Computed values

orthorhombic Cd2ZnS3 in Cmc21, No. 36 by r²SCAN+rVV10 → theoretical density 4.66 g/cc, energy relative to the most stable decomposition products 3 meV per atom, atomisation energy per atom 3.11 eV/atom
cubic ordered Cs0.25K0.75F in Pm-3m, No. 221 by r²SCAN → theoretical density 3.15 g/cc, atomisation energy per atom 3.70 eV/atom
triclinic CuRhTa2S4 in P-1, No. 2, NM calculation by r²SCAN → formation energy -0.83 eV/atom
hexagonal Ca2Pt in P-62m, No. 189, H(i) center by r²SCAN → H–host binding energy for a single guest atom 0.32 eV, volume change on inserting one H atom 3.9 Å³, change in the cell's net magnetic moment due to a single hydrogen interstitial 0.00 μB